{"compound": "NH₂-covered SiO₂(101) in the α-cristobalite phase with an areal density of 4.9 NH₂/nm²", "system": "tricarbonyl(trimethylenemethane)ruthenium adsorbed, 1.63 nm² cell, gas at 10 Pa", "method": "transition-state theory on ωB97M-V//r²SCAN+rVV10", "remark": "not checked against measurements; the slab has a lower form; the surface is metastable, as it has a lower form", "log10 of the equilibrium fractional coverage by the intact molecule at 250 °C, ignoring reactions": -8.1}
{"compound": "clean (111) face of CoSi₂ exposing a Si-Co-Si triple layer", "system": "reaction MoCl5 → MoCl4* + Cl* at a full inhibitor layer of aniline (bound by aniline → C6H6N* + H*; 3.6 per nm²), 1.10 nm² cell, gas at 10 Pa", "method": "transition-state theory on rev-vdW-DF2//r²SCAN+rVV10", "remark": "not checked against measurements; an unconfirmed saddle; with estimated vibrations", "base-10 logarithm of the reverse rate coefficient in s⁻¹ at 400 °C": 4.8}
{"compound": "Cu (100), bare", "system": "reaction Hf(NMe2)4 → C8H23HfN4* + H* (by C-H scission; Hf(NMe2)4 = tetrakis(dimethylamido)hafnium) at a full inhibitor layer of aniline (bound by aniline → C6H6N* + ½ H2; 3.9 per nm²), 1.01 nm² cell, gas at 10 Pa", "method": "transition-state theory on r²SCAN+rVV10", "remark": "not checked against measurements; with estimated vibrations", "kB T² d ln k/dT for the reaction from the adsorbed state at 250 °C [eV]": 1.83, "log10 A (s⁻¹), reaction from the adsorbed state, 250 °C": 9.9, "log10 of the first-order rate constant for reaction of the adsorbed species, in s⁻¹, at 250 °C": -7.7, "base-10 logarithm of the reverse rate coefficient in s⁻¹ at 250 °C": 4.8, "log10 of the reactive sticking coefficient at 250 °C": -20.2}
{"compound": "bare TiN(100)", "system": "reaction [C6H5N]H* + Y(MeCp)3 → [C6H5N]Y(MeCp)2* + MeCpH (Y(MeCp)3 = tris(methylcyclopentadienyl)yttrium) at a full inhibitor layer of aniline (bound by aniline → C6H6N* + ½ H2; 4.5 per nm²), less one molecule per cell,, 1.78 nm² cell", "method": "rev-vdW-DF2//r²SCAN+rVV10", "remark": "not checked against measurements; from a constrained structure, not a true saddle", "ΔETS (vs. separated reactants) [eV]": 3.20, "barrier height measured from the adsorbed state [eV]": 3.86}
{"compound": "amorphous HfO₂ with 6.7 OH/nm²", "system": "tetrakis(dimethylamido)hafnium adsorbed on a full inhibitor layer of butanoic acid (bound by nPrCOOH + OH* → C4H7O2* + H2O; 5.0 per nm²), 1.19 nm² cell", "method": "transition-state theory on ωB97M-V//r²SCAN+rVV10", "remark": "not checked against measurements; one patch of a glass that a learned potential made; with estimated vibrations", "log10 of the rate coefficient for molecular desorption in s⁻¹ at 150 °C": 10.8, "log10 of the rate coefficient for molecular desorption in s⁻¹ at 250 °C": 12.4}
{"compound": "W (110), bare", "system": "reaction [C6H5N]H* + Mo(NtBu)2(NMe2)2 → [C6H5N]Mo(NtBu)2(NMe2)* + HNMe2 (Mo(NtBu)2(NMe2)2 = bis(tert-butylimido)bis(dimethylamido)molybdenum) at a full inhibitor layer of aniline (bound by aniline → C6H6N* + ½ H2; 2.7 per nm²), 1.48 nm² cell", "method": "rev-vdW-DF2//r²SCAN+rVV10", "remark": "not checked against measurements", "reaction energy before product desorption, relative to the separated reactants [eV]": -0.92, "overall energy change of reaction from isolated reactants to isolated products [eV]": -0.42}
{"compound": "disordered RuO2 layer on Ru(0001), with 3.8 OH per nm² (a model of ruthenium's native oxide)", "system": "reaction Ru(EtCp)2 → C14H17Ru* + H* (by C-H scission, and then H2O leaves to the gas; Ru(EtCp)2 = bis(ethylcyclopentadienyl)ruthenium) at a full inhibitor layer of pyridine (bound by pyridine → pyridine*; 1.9 per nm²), less one molecule per cell,, 1.57 nm² cell", "method": "r²SCAN+rVV10", "remark": "not checked against measurements; a higher saddle may lie on the way; an unconfirmed saddle; one patch of a glass that a learned potential made", "ΔETS (vs. separated reactants) [eV]": -0.21, "barrier height measured from the adsorbed state [eV]": 1.22, "ΔE‡ shift of the TS level by the inhibitor (inhibited − uninhibited, best site on each) [eV]": 0.21}
{"compound": "wurtzite-type CoO(0001) surface with a bridging OH coverage of 5.7 nm⁻² (model of the native oxide of Co)", "system": "reaction O-H* + Hf(NMe2)4 → O-Hf(NMe2)3* + HNMe2 (Hf(NMe2)4 = tetrakis(dimethylamido)hafnium) at a full inhibitor layer of butylphosphonic acid (bound by BuPO3H2 → PC4H10O3* + H*; 2.8 per nm²), 1.40 nm² cell, gas at 10 Pa", "method": "transition-state theory on optB88-vdW//r²SCAN+rVV10", "remark": "not checked against measurements; a product has no bond to the surface, and might desorb; a surface atom is drawn up, over an unknown barrier; an unconfirmed saddle; other bonds change too; the true top may be higher; this method nearly closes the oxide's gap; with estimated vibrations", "log₁₀ of the net reaction rate per surface site (s⁻¹) at 350 °C, side reactions ignored": 4.0}
{"compound": "a-MoO₃ with 4.1 OH/nm² (Mo native oxide model)", "system": "reaction Ru(tmm)(CO)3 → Ru(tmm)(CO)2* + CO (Ru(tmm)(CO)3 = tricarbonyl(trimethylenemethane)ruthenium) at a full inhibitor layer of aniline (bound by aniline + OH* → C6H6N* + H2O; 2.7 per nm²), 1.46 nm² cell", "method": "HSE06-D3(BJ)//r²SCAN+rVV10", "remark": "not checked against measurements; one patch of a glass that a learned potential made", "reaction energy before product desorption, relative to the separated reactants [eV]": 0.54}
{"compound": "Ru (0001), bare", "system": "reaction Hf(NMe2)4 → C8H23HfN4* + H* (by C-H scission; Hf(NMe2)4 = tetrakis(dimethylamido)hafnium) at a full inhibitor layer of diethyl disulfide (bound by Et2S2 → 2 C2H5S*; 2.5 per nm²), less one molecule per cell,, 1.57 nm² cell, gas at 10 Pa", "method": "transition-state theory on optB88-vdW//r²SCAN+rVV10", "remark": "not checked against measurements; an unconfirmed saddle; no path to this product was searched; with estimated vibrations", "base-10 logarithm of the reverse rate coefficient in s⁻¹ at 250 °C": 5.2}
{"compound": "amorphous Al₂O₃ with 7.2 OH/nm²", "system": "reaction O-[C5H10F3Si]* + MoCl5 → O-MoCl4* + [C5H10F3Si]Cl at a full inhibitor layer of (dimethylamino)dimethyl(3,3,3-trifluoropropyl)silane (bound by SiMe2(C2H4CF3)(NMe2) + H* → SiC5H10F3* + C2H7N; 1.8 per nm²), 1.11 nm² cell, gas at 10 Pa", "method": "transition-state theory on rev-vdW-DF2//r²SCAN+rVV10", "remark": "not checked against measurements; a higher saddle may lie on the way; an unconfirmed saddle; one patch of a glass that a learned potential made; other bonds change too; the slab has a lower form; with estimated vibrations", "log₁₀ of the net reaction rate per surface site (s⁻¹) at 250 °C, side reactions ignored": -7.9, "log₁₀ of the net reaction rate per surface site (s⁻¹) at 400 °C, side reactions ignored": -6.7, "log₁₀ of the net reaction rate per surface site (s⁻¹) at 550 °C, side reactions ignored": -5.9}
{"compound": "amorphous Si3N4 with 4.3 NH2 and 4.3 NH per nm²", "system": "reaction N-H* + Hf(NMe2)4 → N-Hf(NMe2)3* + HNMe2 (Hf(NMe2)4 = tetrakis(dimethylamido)hafnium) at a full inhibitor layer of 1,2-ethanedithiol (bound by ethanedithiol + NH2* → C2H5S2* + NH3; 3.4 per nm²), 1.16 nm² cell, gas at 10 Pa", "method": "transition-state theory on rev-vdW-DF2//r²SCAN+rVV10", "remark": "not checked against measurements; an unconfirmed saddle; its edge-sharing tetrahedra may be unusually reactive; one patch of a glass that a learned potential made; the reference layer relaxed to a lower form; the slab has a lower form; with estimated vibrations", "log10 of the first-order rate constant for reaction of the adsorbed species, in s⁻¹, at 250 °C": -12.0}
{"compound": "amorphous Ta2O5 with 4.7 OH per nm², carrying the product of Ru(chd)(CO)3 → Ru(chd)(CO)2* + CO", "system": "reaction Ru(chd)(CO)2* + H2 → RuH(CO)2(chd·H)* (and then RuC8H10O2 leaves to the gas), 1.27 nm² cell, gas at 10 Pa", "method": "transition-state theory on rev-vdW-DF2//r²SCAN+rVV10", "remark": "not checked against measurements; a higher saddle may lie on the way; a lower path may exist; an upper limit; one patch of a glass that a learned potential made; the precursor's own reaction is doubtful; the saddle may be that of another motion; the slab has a lower form", "log₁₀ of the net reaction rate per surface site (s⁻¹) at 150 °C, side reactions ignored": -5.7, "log₁₀ of the net reaction rate per surface site (s⁻¹) at 250 °C, side reactions ignored": -3.9, "log₁₀ of the net reaction rate per surface site (s⁻¹) at 350 °C, side reactions ignored": -2.6, "log₁₀ of the net reaction rate per surface site (s⁻¹) at 450 °C, side reactions ignored": -1.7}